Computed values

With PBE+D3(BJ), we obtain for Al₂B₂N₃As in R3m (under an applied pressure of 2 GPa) a dilatation ΔV/V of -1.855 %.
Calculations on GaAlN₂ (gallium aluminum nitride) in P3m1 (-2% equibiaxial strain in (0001)) with PBE+D3(BJ) yield a calculated band gap of 2.63 eV.